Computed values

crystal  space group  theory  mean distance from the Sb site to its 4 nearest neighbours [Å]
LiSbO2  C2/c  GGA-PBEsol  2.338
Ca2Mg4SbBi3  #8  GGA-PBE  2.908
ordered In0.75Al0.25Sb0.75As0.25  #6  GGA-PBE  2.818
SbGa7PAs7  #8  GGA-PBE  2.763
Ga3In3Sb2As4  #6  GGA-PBEsol  2.711
GaAl2In3Sb3As3  #8  GGA-PBEsol  2.719
Bi4SbO4I  #12  GGA-PBEsol  3.259
Ga2Al2N3Sb  Pm  GGA-PBEsol  2.778
TaSbO  #14  GGA-PBEsol  2.892
Ga5InSb6  #8  GGA-PBEsol  2.678
SbAlN2  #8  GGA-PBEsol  2.351
InGaAl2Sb4  Cm  GGA-PBE  2.741
MnBeSbCl  #8  rev-vdW-DF2  2.543
Al2Ga3InSb6  #8  GGA-PBE  2.726